Calculated properties

[revPBE] intermetallic Mg5In (P-62m, #189), (10-10) surface, 14.4-Å-thick slab (remark: doubtful): density of states N(E) averaged over approximately E_F ± 0.2 eV = 0.477 states/eV per atom
[optB88-vdW] α-Hf, (11-20) surface, 8.0-Å-thick slab (remark: doubtful): density of states N(E) averaged over approximately E_F ± 0.2 eV = 0.826 states/eV per atom
[DFT (PBEsol)] TaMo2 (Fmmm), (100) surface, 6.3 Å film: density of states N(E) averaged over approximately E_F ± 0.2 eV = 1.335 states/eV per atom
[AM05] Ta2WMo2 (C2/m), (100) surface, 13.0 Å film: density of states N(E) averaged over approximately E_F ± 0.2 eV = 0.683 states/eV per atom
[DFT (PBE)] WSiC2 (P63mc): density of states N(E) averaged over approximately E_F ± 0.2 eV = 0.477 states/eV per atom, VRH shear modulus G = 98.01 GPa, isotropic Young's modulus in the Voigt–Reuss–Hill (VRH) scheme = 256.0 GPa, elastic modulus C11 = 387.8 GPa, elastic modulus C12 = 132.6 GPa, elastic modulus C13 = 121.3 GPa
[DFT (PBE)] η-AuSn4 (Ccce, #68), (001) surface, 9.7-Å-thick slab: density of states N(E) averaged over approximately E_F ± 0.2 eV = 0.437 states/eV per atom
[DFT (PBE)] iron sulfide FeS (P4/nmm, #129), 2D slab, number of layers: 1: density of states N(E) averaged over approximately E_F ± 0.2 eV = 0.516 states/eV per atom
[optB88-vdW] orthorhombic WTe2, 2D slab, 2 monolayers: density of states N(E) averaged over approximately E_F ± 0.2 eV = 0.175 states/eV per atom
[DFT (PBEsol)] intermetallic TiCoNiAl (P4mm, #99), (110) surface, 8.4-Å-thick slab: density of states N(E) averaged over approximately E_F ± 0.2 eV = 0.760 states/eV per atom
[optB86b-vdW] Cu, (001) film, about 11 Å thick, with Ir for the outermost Cu: density of states N(E) averaged over approximately E_F ± 0.2 eV = 0.960 states/eV per atom
[DFT-LDA] IrCoGeSi (P2_1, #4), (100) surface, 9.3-Å-thick slab: density of states N(E) averaged over approximately E_F ± 0.2 eV = 0.844 states/eV per atom
[DFT-LDA] intermetallic Pt2Al3 (P-3m1, #164), (10-10) surface, 10.9-Å-thick slab: density of states N(E) averaged over approximately E_F ± 0.2 eV = 0.276 states/eV per atom
[PBE+D3] tin copper oxide SnCuO2 (P4mm, #99), 2D slab, number of layers: 1 (remark: doubtful): density of states N(E) averaged over approximately E_F ± 0.2 eV = 0.240 states/eV per atom
[DFT (PBEsol)] zirconium silicide Zr2Si (I4/mcm, #140), (101) surface, 10.3-Å-thick slab: density of states N(E) averaged over approximately E_F ± 0.2 eV = 0.789 states/eV per atom
[rVV10] rock salt ScC (Fm-3m, #225), (001) surface, 18.5-Å-thick slab: density of states N(E) averaged over approximately E_F ± 0.2 eV = 0.790 states/eV per atom
[DFT (PBEsol)] IrCo2Ga3 (P4/mmm), (110) surface, 8.3 Å film: density of states N(E) averaged over approximately E_F ± 0.2 eV = 0.674 states/eV per atom, maximum site-projected spin moment = 0.000 μB
[DFT (PBEsol)] intermetallic Au2InGa2, (0001)-oriented slab, ca. 13 Å thick, in the ordered crystal's own setting, outermost Ga sites occupied by Ge: density of states N(E) averaged over approximately E_F ± 0.2 eV = 0.447 states/eV per atom
[DFT (PBE)] ZrV2CN2 (P3m1, #156): density of states N(E) averaged over approximately E_F ± 0.2 eV = 0.619 states/eV per atom
[DFT (PBEsol)] rock salt HfN (Fm-3m, #225): density of states N(E) averaged over approximately E_F ± 0.2 eV = 0.309 states/eV per atom, average band velocity magnitude at E_F = 10.83 10⁵ m/s
[BLYP] intermetallic LuIn3 (Pm-3m, #221), (111) surface, 7.8-Å-thick slab (remark: doubtful): density of states N(E) averaged over approximately E_F ± 0.2 eV = 0.582 states/eV per atom
[DFT (r2SCAN)] intermetallic PdSn4, (110)-oriented slab, ≈8 Å thick, Sn → Pb substitution at the outermost Sn sites: density of states N(E) averaged over approximately E_F ± 0.2 eV = 0.424 states/eV per atom
[DFT-LDA] intermetallic CsY, (10-10)-oriented slab, roughly 8 angstroms thick: density of states N(E) averaged over approximately E_F ± 0.2 eV = 1.760 states/eV per atom
[DFT (r2SCAN)] bcc W: density of states N(E) averaged over approximately E_F ± 0.2 eV = 0.388 states/eV per atom, average band velocity magnitude at E_F = 8.593 10⁵ m/s
[DFT (PBE)] platinum arsenide PtAs2, (001)-oriented slab, roughly 11 angstroms thick: density of states N(E) averaged over approximately E_F ± 0.2 eV = 0.415 states/eV per atom